According to SevenNet-l3i5 (machine-learned potential), Co3Fe (P-3m1) has a C44 of 89.58 GPa, a ν (Hill average) of 0.276, a longitudinal sound velocity vl (polycrystalline) of 5.986 km/s, a transverse elastic wave velocity in the polycrystal of 3.331 km/s and a Debye temperature from elastic wave velocities of 505.5 K.
At the optPBE-vdW level, the (100) surface of Pt2Pd2Ni5 (C2/m) (10.4 Å film) (remark: doubtful: it includes the strain energy of another functional's geometry) shows a surface energy σ of 2.05 J/m^2.